Simulation summary

crystal & space group & case & functional & remark & substitutional energy [eV] \\
\hline
germanium nitride (Ge$_3$N$_4$) & I-43d, no. 220 & substitutional hafnium impurity at the germanium site (Hf$_{\mathrm{Ge}}$), 1 of 12 replaced & PBE & doubtful: it includes the strain energy of another functional's geometry & -3.5 \\